Simulation summary

Mo₆RuAlC₄ (P6̄m2)
functional: PBEsol
second-order elastic constant C33: 448.5 GPa
second-order elastic constant C44: 119.4 GPa
polycrystalline Poisson's ratio ν (Hill average): 0.292
longitudinal acoustic velocity (polycrystalline average): 7.151 km/s
transverse sound velocity vt of the polycrystalline aggregate: 3.873 km/s
Debye temperature from elastic constants: 562.2 K

BaSr₃Zn₂ (P4mm)
functional: PBEsol
second-order elastic constant C33: 30.86 GPa
second-order elastic constant C44: 12.61 GPa
polycrystalline Poisson's ratio ν (Hill average): 0.213
longitudinal acoustic velocity (polycrystalline average): 3.027 km/s
transverse sound velocity vt of the polycrystalline aggregate: 1.827 km/s
Debye temperature from elastic constants: 181.3 K

Hf₃Se₂ (I4/mmm)
functional: rVV10
second-order elastic constant C33: 55.13 GPa
second-order elastic constant C44: 28.78 GPa
polycrystalline Poisson's ratio ν (Hill average): 0.217

Zr₆N₂O (P3̄1m)
functional: PBEsol
second-order elastic constant C33: 312.2 GPa
second-order elastic constant C44: 45.32 GPa
polycrystalline Poisson's ratio ν (Hill average): 0.316
longitudinal acoustic velocity (polycrystalline average): 6.101 km/s
transverse sound velocity vt of the polycrystalline aggregate: 3.163 km/s
Debye temperature from elastic constants: 419.3 K

Fe7CoN2 (I4/mmm)
functional: PBEsol
second-order elastic constant C33: 379.2 GPa
second-order elastic constant C44: 91.12 GPa
largest on-site spin moment: 3.006 μ_B
polycrystalline Poisson's ratio ν (Hill average): 0.307
longitudinal acoustic velocity (polycrystalline average): 6.600 km/s
transverse sound velocity vt of the polycrystalline aggregate: 3.485 km/s

GePbS₄ (I4̄)
functional: PBEsol
second-order elastic constant C33: 31.37 GPa
second-order elastic constant C44: 15.41 GPa
polycrystalline Poisson's ratio ν (Hill average): 0.256
longitudinal acoustic velocity (polycrystalline average): 2.358 km/s
transverse sound velocity vt of the polycrystalline aggregate: 1.351 km/s
Debye temperature from elastic constants: 150.7 K

Cu2Rh3Al5 (P4/mmm)
functional: PBEsol
second-order elastic constant C33: 235.5 GPa
second-order elastic constant C44: 117.4 GPa
polycrystalline Poisson's ratio ν (Hill average): 0.283
longitudinal acoustic velocity (polycrystalline average): 6.371 km/s
transverse sound velocity vt of the polycrystalline aggregate: 3.507 km/s
Debye temperature from elastic constants: 494.3 K

Ca5Mg (P4/mmm)
functional: PBEsol
second-order elastic constant C33: 21.15 GPa
second-order elastic constant C44: 16.51 GPa
directionally averaged bare plasma frequency: 3.691 eV
Drude plasma frequency for light polarized in the basal plane: 3.751 eV
unscreened plasma frequency along c: 3.567 eV
direction-averaged resistivity scaling figure of merit (ρ0λ): 15.58 10⁻¹⁶ Ω m²

Ta₂W₃CN₄ (P6̄m2)
functional: PBEsol
second-order elastic constant C33: 745.6 GPa
second-order elastic constant C44: 119.2 GPa
polycrystalline Poisson's ratio ν (Hill average): 0.299
longitudinal acoustic velocity (polycrystalline average): 6.207 km/s
transverse sound velocity vt of the polycrystalline aggregate: 3.326 km/s
Debye temperature from elastic constants: 506.5 K

LaRuGeN (P4/nmm)
functional: PBEsol
second-order elastic constant C33: 272.2 GPa
second-order elastic constant C44: 67.02 GPa
polycrystalline Poisson's ratio ν (Hill average): 0.329
longitudinal acoustic velocity (polycrystalline average): 5.259 km/s
transverse sound velocity vt of the polycrystalline aggregate: 2.658 km/s
Debye temperature from elastic constants: 344.9 K

W2Ru2CuAl3 (P4mm)
functional: PBEsol
second-order elastic constant C33: 291.0 GPa
second-order elastic constant C44: 96.01 GPa
polycrystalline Poisson's ratio ν (Hill average): 0.319
longitudinal acoustic velocity (polycrystalline average): 5.264 km/s
transverse sound velocity vt of the polycrystalline aggregate: 2.714 km/s
Debye temperature from elastic constants: 372.2 K

Nb2MoRu4Ir (P4/mmm)
functional: PBEsol
second-order elastic constant C33: 423.0 GPa
second-order elastic constant C44: 153.3 GPa
polycrystalline Poisson's ratio ν (Hill average): 0.310
longitudinal acoustic velocity (polycrystalline average): 6.091 km/s
transverse sound velocity vt of the polycrystalline aggregate: 3.197 km/s
Debye temperature from elastic constants: 435.2 K

Ti₂SSeTe₂ (P3m1)
functional: rVV10
second-order elastic constant C33: 39.32 GPa
second-order elastic constant C44: 9.13 GPa
polycrystalline Poisson's ratio ν (Hill average): 0.274

Y₂ZnSb₄ (P4̄m2)
functional: PBEsol
second-order elastic constant C33: 74.87 GPa
second-order elastic constant C44: 37.18 GPa
polycrystalline Poisson's ratio ν (Hill average): 0.269
longitudinal acoustic velocity (polycrystalline average): 4.113 km/s
transverse sound velocity vt of the polycrystalline aggregate: 2.311 km/s
Debye temperature from elastic constants: 260.8 K

La₄SnSe₃ (I4/mmm)
functional: HSE06
second-order elastic constant C33: 162.0 GPa
second-order elastic constant C44: 22.32 GPa
polycrystalline Poisson's ratio ν (Hill average): 0.262
longitudinal acoustic velocity (polycrystalline average): 4.254 km/s
transverse sound velocity vt of the polycrystalline aggregate: 2.415 km/s
Debye temperature from elastic constants: 257.0 K

NbV₂SiC₄ (P3m1)
functional: PBEsol
second-order elastic constant C33: 344.3 GPa
second-order elastic constant C44: 58.95 GPa
polycrystalline Poisson's ratio ν (Hill average): 0.337
longitudinal acoustic velocity (polycrystalline average): 8.068 km/s
transverse sound velocity vt of the polycrystalline aggregate: 4.003 km/s
Debye temperature from elastic constants: 591.1 K

Pt₄Cd (R3̄m)
functional: PBEsol
second-order elastic constant C33: 351.2 GPa
second-order elastic constant C44: 49.85 GPa
polycrystalline Poisson's ratio ν (Hill average): 0.380
longitudinal acoustic velocity (polycrystalline average): 4.090 km/s
transverse sound velocity vt of the polycrystalline aggregate: 1.801 km/s
Debye temperature from elastic constants: 242.3 K

CoNiSn₄ (P4/mmm)
functional: PBEsol
second-order elastic constant C33: 175.3 GPa
second-order elastic constant C44: 40.73 GPa
directionally averaged bare plasma frequency: 5.041 eV
Drude plasma frequency for light polarized in the basal plane: 5.214 eV
unscreened plasma frequency along c: 4.676 eV
direction-averaged resistivity scaling figure of merit (ρ0λ): 15.32 10⁻¹⁶ Ω m²

Mo₄ZnGaC₂ (P6̄m2)
functional: PBEsol
second-order elastic constant C33: 305.5 GPa
second-order elastic constant C44: 138.0 GPa
polycrystalline Poisson's ratio ν (Hill average): 0.268
longitudinal acoustic velocity (polycrystalline average): 6.392 km/s
transverse sound velocity vt of the polycrystalline aggregate: 3.598 km/s
Debye temperature from elastic constants: 507.3 K

KBSiS₄ (I4̄)
functional: PBEsol
second-order elastic constant C33: 50.27 GPa
second-order elastic constant C44: 4.30 GPa
polycrystalline Poisson's ratio ν (Hill average): 0.379

Ta₄ZnGeC₂ (P6̄m2)
functional: PBEsol
second-order elastic constant C33: 284.3 GPa
second-order elastic constant C44: 147.2 GPa
polycrystalline Poisson's ratio ν (Hill average): 0.276
longitudinal acoustic velocity (polycrystalline average): 5.150 km/s
transverse sound velocity vt of the polycrystalline aggregate: 2.864 km/s
Debye temperature from elastic constants: 394.1 K

CdAgBi (P63mc)
functional: rev-vdW-DF2
second-order elastic constant C33: 64.18 GPa
second-order elastic constant C44: 12.11 GPa
polycrystalline Poisson's ratio ν (Hill average): 0.444

Ti3Nb3Al2C4 (P-3m1)
functional: PBEsol
second-order elastic constant C33: 329.4 GPa
second-order elastic constant C44: 145.1 GPa
polycrystalline Poisson's ratio ν (Hill average): 0.199
longitudinal acoustic velocity (polycrystalline average): 8.171 km/s
transverse sound velocity vt of the polycrystalline aggregate: 5.010 km/s
Debye temperature from elastic constants: 703.1 K

Ag₄CuAl₅ (P6̄m2)
functional: PBEsol
second-order elastic constant C33: 206.6 GPa
second-order elastic constant C44: 41.02 GPa
polycrystalline Poisson's ratio ν (Hill average): 0.342
longitudinal acoustic velocity (polycrystalline average): 4.910 km/s
transverse sound velocity vt of the polycrystalline aggregate: 2.404 km/s
Debye temperature from elastic constants: 321.5 K

Zr₃MoIn₂C₂ (P3m1)
functional: PBEsol
second-order elastic constant C33: 247.7 GPa
second-order elastic constant C44: 92.27 GPa
polycrystalline Poisson's ratio ν (Hill average): 0.232
longitudinal acoustic velocity (polycrystalline average): 5.853 km/s
transverse sound velocity vt of the polycrystalline aggregate: 3.458 km/s
Debye temperature from elastic constants: 444.8 K

ScZr₂ZnN (P4/mmm)
functional: HSE06
second-order elastic constant C33: 256.5 GPa
second-order elastic constant C44: 94.18 GPa
polycrystalline Poisson's ratio ν (Hill average): 0.215
longitudinal acoustic velocity (polycrystalline average): 6.741 km/s
transverse sound velocity vt of the polycrystalline aggregate: 4.062 km/s
Debye temperature from elastic constants: 519.0 K

SrNi₂Si₂ (I4/mmm)
functional: PBEsol
second-order elastic constant C33: 109.7 GPa
second-order elastic constant C44: 65.70 GPa
directionally averaged bare plasma frequency: 5.352 eV
Drude plasma frequency for light polarized in the basal plane: 5.404 eV
unscreened plasma frequency along c: 5.247 eV
direction-averaged resistivity scaling figure of merit (ρ0λ): 9.585 10⁻¹⁶ Ω m²

Ba₂MgF₆ (I4/mmm)
functional: PBEsol
second-order elastic constant C33: 85.65 GPa
second-order elastic constant C44: 34.73 GPa
polycrystalline Poisson's ratio ν (Hill average): 0.276
longitudinal acoustic velocity (polycrystalline average): 4.604 km/s
transverse sound velocity vt of the polycrystalline aggregate: 2.559 km/s
Debye temperature from elastic constants: 347.1 K

In₂Al₂NSb₃ (P3m1)
functional: PBEsol
second-order elastic constant C33: 111.6 GPa
second-order elastic constant C44: 19.21 GPa
polycrystalline Poisson's ratio ν (Hill average): 0.332
Vickers hardness HV from an empirical formula: 3.128 GPa
longitudinal acoustic velocity (polycrystalline average): 4.005 km/s
transverse sound velocity vt of the polycrystalline aggregate: 2.006 km/s

KLaO₂ (P6₃/mmc)
functional: PBEsol
second-order elastic constant C33: 101.2 GPa
second-order elastic constant C44: 17.18 GPa
polycrystalline Poisson's ratio ν (Hill average): 0.296
longitudinal acoustic velocity (polycrystalline average): 4.906 km/s
transverse sound velocity vt of the polycrystalline aggregate: 2.639 km/s
Debye temperature from elastic constants: 333.1 K

YOs₂GeAs (I4mm)
functional: HSE06
second-order elastic constant C33: 281.6 GPa
second-order elastic constant C44: 78.90 GPa
polycrystalline Poisson's ratio ν (Hill average): 0.273
longitudinal acoustic velocity (polycrystalline average): 5.045 km/s
transverse sound velocity vt of the polycrystalline aggregate: 2.821 km/s
Debye temperature from elastic constants: 360.0 K

potassium zirconium fluoride (P3̄1m)
functional: HSE06
second-order elastic constant C33: 40.63 GPa
second-order elastic constant C44: 19.46 GPa
polycrystalline Poisson's ratio ν (Hill average): 0.303
longitudinal acoustic velocity (polycrystalline average): 4.152 km/s
transverse sound velocity vt of the polycrystalline aggregate: 2.205 km/s
Debye temperature from elastic constants: 277.0 K